Formula & Case & Functional & Remark & Result \\
\hline
low-cristobalite SiO2 (101) facet terminated by single silanols at 4.9/nm² & C atom (in C4H12N2Si; bonded to 3 H and N; one of 4 alike) of the adsorbed product of the step O-SiH(NMe2)2* + H → O-Si(NMe2)2* + H2 (earlier: SiH(NMe2)3 binds at O-H and loses NMe2 as HNMe2), at a coverage of 0.61/nm² & PBEsol ΔSCF on r2SCAN+rVV10 geometries & not checked against measurements; the product may have lower forms & C 1s binding energy shift with respect to C bound to 3 H and one N in gaseous tris(dimethylamino)silane -0.06 eV \\
hydroxylated monoclinic HfO2 (001) facet with 7.6 μ-OH groups per nm² & C atom (bonded to H and 2 C; one of 5 alike) of intact adsorbed aniline, at a coverage of 0.95/nm² & HSE06 ΔSCF on r2SCAN+rVV10 geometries & not checked against measurements & core-level C 1s binding-energy shift relative to C bonded to H and 2 C in gaseous aniline, a mean over 5 such atoms -0.02 eV \\